Calculated properties

Cs2PbSnBrCl5 (P4/mmm) by DFT (PBEsol) (remark: doubtful: the cell and its end members may not have kept one structure) -> energy relative to the composition-weighted average of Cs₂PbSnBr₆ and Cs₂PbSnCl₆ in their P4/mmm forms 1.786 meV atom⁻¹